First-principles data

Ba8As5Se(1 0 0) slab (I-4), half a plane of As termination above 2 Ba | r2SCAN+rVV10 | work function Φ: 1.87 eV
Fe0.25Zn0.75Ta2O6 (P42/mnm), random alloy | r2SCAN+U | mean absolute spin magnetic moment within Fe atomic spheres: 3.48 μ_B